DFT results

When a surface Hf atom (bonded to 5 O, and to F and C of the adsorbate; 1.4 Å below the adsorbate-free surface's top heavy atom) beside reacted hexafluorobutadiene (split into C4F4 (on Hf and O) and 2 × F (on Hf)) on bare monoclinic HfO2(001) (coverage 0.95 per nm²) is calculated with r2SCAN on r2SCAN+rVV10 geometries (remark: the surface is metastable, as it has a lower form; other products may be lower), the Bader atomic charge q(Hf) in the electronic ground state is 2.60 e and the net Bader charge of the core-ionized hafnium atom, core-hole charge included is 2.73 e.